compound; system; functional; remark; result
α-cristobalite SiO2(101) with 4.9 single silanols per nm²; "reaction O-Zr(C5H5)(NMe2)2* + H2O + H2O → O-Zr(C5H5)(NMe2)(OH)* + HNMe2 + H2O (co-reactant's ligand exchange; following O-H* + ZrCp(NMe2)3 → O-Zr(C5H5)(NMe2)2* + HNMe2; the grafted Zr is bonded to one O of the surface), 1.63 nm² cell"; ωB97M-V//r²SCAN+rVV10; "r2SCAN+rVV10 missed its lab check on barriers; a higher saddle may lie on the way"; "activation barrier relative to the adsorbed state 0.67 eV; transition-state energy relative to the separated reactants -0.54 eV; backward barrier from the adsorbed products 0.99 eV; energetic span δE, max(E_j − E_i) with state j after state i, desorption included 1.04 eV"
otherwise adsorbate-free Si(001)-2×1 at +3.0% in-plane strain; "reaction SiH2* → SiH* + H* (decomposition of an adsorbed fragment; the group's H moves to a surface Si atom that is two bonds from its site) bridging the two atoms of one dimer (Si and Si), 2.51 nm² cell"; RPBE//r²SCAN+rVV10; "r2SCAN+rVV10 missed its lab check on barriers; a bare dimer is flat rather than buckled in some state; on this stretched face a flat dimer may be lower; the path was followed in a higher electronic state"; "barrier height 1.15 eV; ΔE‡_rev 0.86 eV"
otherwise bare Si(001)-(2×1); "reaction SiH3* → SiH2* + H* (decomposition of an adsorbed fragment; the group's H moves to a surface Si atom that is three or more bonds from its site, and its Si atom bonds to a surface Si atom that is two bonds from its site) at the two atoms of one dimer (Ge-SiH3 and Ge-H), 2.36 nm² cell"; HSE06-D3(BJ)//r²SCAN+rVV10; "r2SCAN+rVV10 missed its lab check on barriers; a bare dimer is flat rather than buckled in some state; a lower path may exist; a spin crossing wasn't calculated"; "barrier height 0.97 eV; ΔE‡_rev 1.56 eV"
clean Si(001)-2×1, with one C atom in the nearest like top site that isn't bonded to the site; reaction AsH3(g) → AsH2* + H* (dissociative adsorption) at the two atoms of one dimer (bare Si and bare Si), 2.36 nm² cell; r²SCAN+rVV10; this method missed its lab check on barriers; "activation barrier relative to the adsorbed state 0.60 eV; transition-state energy relative to the separated reactants -0.39 eV; ΔE‡_rev 2.16 eV"
amorphous HfO2 with 6.7 F per nm²; ligand transfer F* + Al(C2H5)3 → C2H5* + AlF(C2H5)2, which hands C2H5 to a top Hf atom (originally bonded to 5 F and 1 O), 1.19 nm² cell; rev-vdW-DF2//r²SCAN+rVV10; "r2SCAN+rVV10 missed its lab check on barriers; a higher saddle may lie on the way; a lower path may exist; one patch of a glass that a learned potential made; the barrier may be largely the molecule's release from another site; the surface is metastable, as it has a lower form"; "activation barrier relative to the adsorbed state 0.89 eV; transition-state energy relative to the separated reactants -0.35 eV; backward barrier from the adsorbed product state 1.08 eV; highest overall barrier between any state and a later state, with the desorption step counted 1.57 eV"
otherwise clean Ge(001)-2×1; "reaction GeH2* → Ge* + H2(g) (elimination from an adsorbed fragment; the group's H leaves with one of its own H atoms) bridging neighbouring atoms of two dimers in one row (Ge and Ge), 2.56 nm² cell"; HSE06-D3(BJ)//r²SCAN+rVV10; "not checked against measurements; a higher saddle may lie on the way; other bonds change too; the surface rearranged as it relaxed"; "barrier height 1.40 eV; backward barrier from the adsorbed products 0.31 eV"
β-Si3N4(0001) with 6.0 OH and 6.0 NH per nm², carrying the product of O-H* + MoF6 → O-MoF5* + HF; reaction MoF5* + H2 → MoHF4* + HF, 1.50 nm² cell; optB88-vdW//r²SCAN+rVV10; "not checked against measurements; the slab has a lower form"; "activation energy from the adsorbed state 1.52 eV; transition-state energy relative to the separated reactants 1.44 eV; reaction energy with the products still adsorbed, referenced to the separated reactants 0.75 eV; net reaction energy with reactants and products at infinite separation 1.37 eV; energy cost of desorbing the volatile by-product 0.62 eV"